Formula  Symmetry  System  Functional  Displacement of Be from the lattice site [Å]
cubic diamond (carbon)  -  beryllium substitutional, charge -2  DFT (r2SCAN)  0.00
3C-silicon carbide  No. 216  substitutional beryllium impurity at the silicon site, charge -2  DFT (r2SCAN)  0.00